Computed values

Crystal  Space group  Functional  Volume [Å³/atom]
MgB2C2  No. 64  r2SCAN+rVV10  9.5
Cd4Te3S  Pmm2  HSE06+D3  31.0
U2Os3Al  No. 166  r2SCAN meta-GGA  17.3
stannite Cu2ZnSiTe4  No. 121  r2SCAN meta-GGA  26.6